Calculated properties

When MoO2Cl2 adsorbed on a full inhibitor layer of (dimethylamino)trimethylsilane (bound by SiMe3(NMe2) → SiC3H9* + C2H6N*; 1.1 per nm²) on Ru(0001)-(2×2)-O (0.25 ML, hcp sites) (1.76 nm² cell) is calculated with optB88-vdW//r²SCAN+rVV10 (remark: not checked against measurements; the inhibitors move aside, over an unknown barrier), the adsorption energy for molecular (undissociated) adsorption, negative if favorable is -1.35 eV.